First-principles data

When tetragonal AlInZrTa in P4mm is calculated with DFT-r2SCAN, the formation energy is -0.25 eV per atom.

We ran DFT-HSE06 on orthorhombic SnMgO₃ in Cmcm and found that its mean electron effective mass is 0.28 electron masses.

We ran DFT-r2SCAN on orthorhombic Ni₅Cu₅Mn₂ in Pmm2 (1/1 SL) (remark: not the ground state) and found that its formation energy is 0.01 eV per atom.

When NbIrSi in Pnma is calculated with HSE12, the calculated band gap is 0.00 eV.

When rhombohedral LaSrNO in R3m is calculated with DFT-r2SCAN (remark: doubtful), the hole mass (harmonic mean over directions) is 1.753 m_e.

We ran DFT-r2SCAN on rhombohedral Cu₃Ba₂ in R3̄m and found that its volume is 28.7 Å³ per atom.

When orthorhombic Nb₂SeS in Pmm2 (2/2 SL) is calculated with SOGGA, the volume is 16.0 Å³ per atom.

When orthorhombic NiTa in Pmma is calculated with DFT-PBEsol, the formation energy is -0.18 eV per atom.